Simulation summary

Task: estimate the DFT (r2SCAN) result for MoTaCN [Imm2].
Answer: calculated energy band gap 0.00 eV

Task: estimate the DFT (r2SCAN) result for CrGa2S4 [P-3m1] (+1.5% biaxial strain in the (0001) plane, other dimensions held).
Answer: calculated energy band gap 0.00 eV

Q: What does DFT (r2SCAN) give for ZrLuSbO₆ [P312]?
A: The calculated energy band gap is 3.81 eV.

Task: estimate the OFR2 result for SrMgCd2Zn2 [P-3m1].
Answer: calculated energy band gap 0.00 eV